DFT results

NiPS (Pca2_1), neutral vacancy on the sulfur sublattice, 24-atom cell, from the pure elements by rMS-RPBEl (remark: doubtful: it includes the strain energy of another functional's geometry) → defect formation enthalpy ΔHf 1.52 eV
Y2Co3Ge (P63/mmc), neutral Y vacancy, 36-atom cell, from the pure elements by HSE06 (remark: doubtful: it includes the strain energy of another functional's geometry) → defect formation enthalpy ΔHf -12.40 eV
Sr2Zn5Sn3 (P4mm), neutral Sr vacancy (next to 4 Sn and 12 Zn), 30-atom cell, from the pure elements by HSE06 (remark: doubtful: it includes the strain energy of another functional's geometry) → defect formation enthalpy ΔHf 3.10 eV
scandium sesquitelluride (Immm), neutral vacancy on the scandium sublattice, 45-atom cell, Te-rich by GAM (remark: doubtful: it includes the strain energy of another functional's geometry) → defect formation enthalpy ΔHf 1.05 eV
Ti8PdSi2Sb4 (C2), neutral vacancy on the silicon sublattice, 30-atom cell, from the pure elements by MACE-MPA-0 (machine-learned potential) → defect formation enthalpy ΔHf 3.34 eV
CrPd14Te (P4/mmm), neutral tellurium on the palladium site (site 3 of 5), 32-atom cell, from the pure elements by r²SCAN → defect formation enthalpy ΔHf -1.13 eV
La2Cu3Ga6 (P31m), neutral vacancy on the gallium sublattice (3-fold site), 33-atom cell, from the pure elements by PBEsol → defect formation enthalpy ΔHf 2.02 eV
Sr2Mg5In3 (P-4m2), neutral In-on-Mg antisite (site 4 of 4), 30-atom cell, from the pure elements by HSE06 (remark: doubtful: it includes the strain energy of another functional's geometry) → defect formation enthalpy ΔHf -0.81 eV
Ba3Rh2BiO9 (P-3m1), neutral Rh vacancy, 30-atom cell, from the pure elements by HSE06 (remark: doubtful: it includes the strain energy of another functional's geometry) → defect formation enthalpy ΔHf 4.08 eV
YAgHfS4 (Imma), neutral S-on-Hf antisite, 28-atom cell, from the pure elements by r²SCAN → defect formation enthalpy ΔHf 7.89 eV
MgRh2PdB (P4/mmm), neutral vacancy on the boron sublattice, 30-atom cell, from the pure elements by HSE06 (remark: doubtful: it includes the strain energy of another functional's geometry) → defect formation enthalpy ΔHf 1.95 eV
TaWN (P31m), neutral vacancy on the nitrogen sublattice (site 1 of 2), 27-atom cell, from the pure elements by MS-PBEl (remark: doubtful: it includes the strain energy of another functional's geometry) → defect formation enthalpy ΔHf 1.00 eV
MgSe2 (R-3m), neutral vacancy on the magnesium sublattice, 24-atom cell, Se-rich by HSE06 (remark: doubtful: it includes the strain energy of another functional's geometry) → defect formation enthalpy ΔHf 1.88 eV
ZrPtSe4 (C2/m), neutral Li interstitial, 36-atom cell, from the pure elements by r2SCAN+rVV10 → defect formation enthalpy ΔHf -1.47 eV
In5GaP6 (P3m1), neutral vacancy on the indium sublattice (site 3 of 5), 36-atom cell, from the pure elements by PET-OMat-S+D3(BJ) (machine-learned potential) → defect formation enthalpy ΔHf 4.06 eV
ZrGaSe (P4/nmm), neutral Ga-on-Zr antisite, 24-atom cell, from the pure elements by PBEsol → defect formation enthalpy ΔHf 3.16 eV
AgCu2Al (P4mm), neutral vacancy on the copper sublattice (9-fold site), 32-atom cell, from the pure elements by HSE06 (remark: doubtful: it includes the strain energy of another functional's geometry) → defect formation enthalpy ΔHf 0.74 eV
Y3VPd12 (P4/mmm), neutral boron interstitial defect, 32-atom cell, from the pure elements by N12 (remark: doubtful: it includes the strain energy of another functional's geometry) → defect formation enthalpy ΔHf -1.34 eV
Ga3AlP2Sb2 (Amm2), neutral vacancy on the gallium sublattice (site 1 of 2), 32-atom cell, from the pure elements by rMS-RPBEl (remark: doubtful: it includes the strain energy of another functional's geometry) → defect formation enthalpy ΔHf 2.19 eV
NaCaIrH6 (F-43m), neutral iridium on the sodium site, 72-atom cell, from the pure elements by SevenNet-l3i5+D3(BJ) (machine-learned potential) → defect formation enthalpy ΔHf 3.74 eV
Hf2Ti2N3 (P-1), neutral native titanium interstitial, 35-atom cell, from the pure elements by PET-MAD-S 1.6 (machine-learned potential) → defect formation enthalpy ΔHf 6.41 eV
TiPd2Zn3 (P4mm), neutral zinc on the palladium site (next to 4 Pd, 4 Ti and 6 Zn), 24-atom cell, from the pure elements by PBEsol → defect formation enthalpy ΔHf 1.17 eV
Ga4PAsSb2 (Pmm2), neutral vacancy on the antimony sublattice, 32-atom cell, from the pure elements by HSE06 (remark: doubtful: it includes the strain energy of another functional's geometry) → defect formation enthalpy ΔHf 2.75 eV
ordered BaMg0.75Zn0.25 (P4/mmm), neutral vacancy on the zinc sublattice, 32-atom cell, from the pure elements by PBEsol → defect formation enthalpy ΔHf 0.57 eV
Ti3GaC (Cmmm), neutral vacancy on the titanium sublattice (site 3 of 3), 30-atom cell, from the pure elements by AM05 (remark: doubtful: it includes the strain energy of another functional's geometry) → defect formation enthalpy ΔHf 3.39 eV
PdCr2Te4 (I4_1/amd), neutral tellurium on the chromium site, 28-atom cell, from the pure elements by PBEsol → defect formation enthalpy ΔHf 0.97 eV
InAl2NP2 (I-4m2), neutral aluminum on the phosphorus site, 30-atom cell, from the pure elements by LDA (remark: doubtful: it includes the strain energy of another functional's geometry) → defect formation enthalpy ΔHf 3.11 eV
Mo2N (Pmmn), neutral N vacancy, 24-atom cell, N-rich by SevenNet-0 (machine-learned potential) → defect formation enthalpy ΔHf 1.13 eV
MnFeAl2 (I-4m2), neutral iron on the manganese site, 36-atom cell, from the pure elements by r²SCAN → defect formation enthalpy ΔHf 0.11 eV
Y6As5S (C2/m), neutral S interstitial, 36-atom cell, from the pure elements by PBEsol → defect formation enthalpy ΔHf 1.75 eV
NbVW2 (F-43m), neutral V vacancy, 32-atom cell, from the pure elements by r²SCAN → defect formation enthalpy ΔHf 3.31 eV
Mn7Fe (Fm-3m), neutral iron on the manganese site (next to 12 Mn), 32-atom cell, Fe-rich by r²SCAN (remark: doubtful) → defect formation enthalpy ΔHf 0.01 eV